Simulation summary

The neutral La self-interstitial (La_{i}) in La2Pd6Sn (P-3) (27 atoms per supercell) was studied in r²SCAN, where its maximum change in position of a host atom equals 0.965 Å.